Computed values

r2SCAN+rVV10 predicts that tricarbonyl(trimethylenemethane)ruthenium adsorbed on a full inhibitor layer of acetic acid (bound by AcOH + OH* → C2H3O2* + H2O; 5.4 per nm²) on amorphous Al2O3 surface bearing 7.2 OH groups per nm² (1.11 nm² cell) (remark: one patch of a glass that a learned potential made; the reference layer relaxed to a lower form; the slab has a lower form) has a closest approach of the molecule's O to any surface Al atom of 3.27 Å, a height of the precursor's Ru relative to the undisturbed layer's topmost non-H atom of 2.2 Å and a net charge of the adsorbed molecule by Bader charge analysis of -0.02 e.